Computed values

Compound  System  Theory  Remark  Result
isolated neutral Sn–Bi diatomic system  lowest-lying state found, measured from the free-atom dissociation limit  scalar-relativistic MP2  not checked against measurements; lacks spin-orbit coupling, which matters here  pair potential V(r) at r = 2 Å 2.757 eV; pair potential V(r) at r = 2.2 Å -0.524 eV; pair potential V(r) at r = 2.4 Å -1.749 eV
Sb + Sb system (two neutral atoms in free space)  lowest-lying state found, measured from the free-atom dissociation limit  scalar-relativistic CCSD(T)  not checked against measurements  pair potential V(r) at r = 0.9 Å 481.2 eV; pair potential V(r) at r = 1 Å 304.7 eV; pair potential V(r) at r = 1.1 Å 194.1 eV; pair potential V(r) at r = 1.2 Å 125.4 eV; pair potential V(r) at r = 1.3 Å 82.11 eV; pair potential V(r) at r = 1.4 Å 54.24 eV
isolated neutral Be–Sc diatomic system  lowest-lying state found, measured from the free-atom dissociation limit  scalar-relativistic r²SCAN  not checked against measurements  pair potential V(r) at r = 1.3 Å 6.911 eV; pair potential V(r) at r = 1.4 Å 4.973 eV; pair potential V(r) at r = 1.5 Å 3.596 eV; pair potential V(r) at r = 1.6 Å 2.549 eV; pair potential V(r) at r = 1.8 Å 1.001 eV; pair potential V(r) at r = 2 Å -0.158 eV
isolated neutral Ga–Kr diatomic system  lowest-lying state found, measured from the free-atom dissociation limit  scalar-relativistic LDA  not checked against measurements  pair potential V(r) at r = 1.2 Å 56.09 eV; pair potential V(r) at r = 1.3 Å 37.88 eV; pair potential V(r) at r = 1.4 Å 25.69 eV; pair potential V(r) at r = 1.5 Å 17.48 eV; pair potential V(r) at r = 1.6 Å 11.94 eV; pair potential V(r) at r = 1.8 Å 5.619 eV
isolated neutral V–Y diatomic system  lowest-lying state found, measured from the free-atom dissociation limit  scalar-relativistic MP2  not checked against measurements  pair potential V(r) at r = 0.8 Å 306.6 eV; pair potential V(r) at r = 0.9 Å 183.9 eV; pair potential V(r) at r = 1 Å 114.5 eV; pair potential V(r) at r = 1.1 Å 70.59 eV; pair potential V(r) at r = 1.2 Å 42.76 eV; pair potential V(r) at r = 2 Å 0.332 eV
isolated neutral Cu–Rh diatomic system  lowest-lying state found, measured from the free-atom dissociation limit  scalar-relativistic CCSD(T)  not checked against measurements  pair potential V(r) at r = 0.8 Å 335.5 eV; pair potential V(r) at r = 0.9 Å 204.0 eV; pair potential V(r) at r = 1 Å 126.1 eV; pair potential V(r) at r = 1.1 Å 77.98 eV; pair potential V(r) at r = 1.2 Å 48.01 eV; pair potential V(r) at r = 1.3 Å 29.36 eV
Tl + Tl system (two neutral atoms in free space)  lowest-lying state found, measured from the free-atom dissociation limit  scalar-relativistic PBE0  not checked against measurements  pair potential V(r) at r = 0.45 Å 8446.2 eV; pair potential V(r) at r = 0.5 Å 5906.3 eV; pair potential V(r) at r = 0.6 Å 3147.0 eV; pair potential V(r) at r = 0.7 Å 1800.8 eV; pair potential V(r) at r = 0.8 Å 1070.5 eV; pair potential V(r) at r = 0.9 Å 657.9 eV
isolated neutral O–Mg diatomic system  lowest-lying state found, measured from the free-atom dissociation limit  scalar-relativistic ωB97M-V  not checked against measurements  pair potential V(r) at r = 1.3 Å 3.073 eV; pair potential V(r) at r = 1.4 Å 0.387 eV; pair potential V(r) at r = 1.5 Å -1.116 eV
an isolated pair of neutral C and Cu atoms  lowest electronic state found, relative to the separate atoms  scalar-relativistic Hartree-Fock  not checked against measurements  pair potential V(r) at r = 0.4 Å 704.0 eV; pair potential V(r) at r = 0.45 Å 509.2 eV; pair potential V(r) at r = 0.5 Å 363.3 eV; pair potential V(r) at r = 0.6 Å 187.1 eV; pair potential V(r) at r = 0.7 Å 102.0 eV; pair potential V(r) at r = 0.8 Å 58.85 eV
an isolated pair of neutral Ar and Os atoms  lowest electronic state found, relative to the separate atoms  scalar-relativistic ωB97M-V  not checked against measurements; lacks spin-orbit coupling, which matters here  pair potential V(r) at r = 1 Å 141.2 eV; pair potential V(r) at r = 1.1 Å 89.96 eV; pair potential V(r) at r = 1.2 Å 58.49 eV; pair potential V(r) at r = 1.3 Å 38.56 eV; pair potential V(r) at r = 1.4 Å 25.66 eV; pair potential V(r) at r = 1.5 Å 17.24 eV
isolated neutral In–Hf diatomic system  lowest-lying state found, measured from the free-atom dissociation limit  scalar-relativistic Hartree-Fock  not checked against measurements; lacks spin-orbit coupling, which matters here  pair potential V(r) at r = 1.1 Å 172.5 eV; pair potential V(r) at r = 1.2 Å 114.4 eV; pair potential V(r) at r = 1.3 Å 77.01 eV; pair potential V(r) at r = 1.4 Å 52.54 eV; pair potential V(r) at r = 1.5 Å 36.32 eV; pair potential V(r) at r = 1.6 Å 25.43 eV
isolated neutral Ti–Re diatomic system  lowest-lying state found, measured from the free-atom dissociation limit  scalar-relativistic PBE0  not checked against measurements  pair potential V(r) at r = 0.7 Å 652.1 eV; pair potential V(r) at r = 0.8 Å 370.8 eV; pair potential V(r) at r = 0.9 Å 214.2 eV